Computed values

ordered Rb0.5K0.5Cl(110) slab in P4/mmm, #123, 12.5 Å film by PBEsol => conduction band minimum below the vacuum level 1.1 eV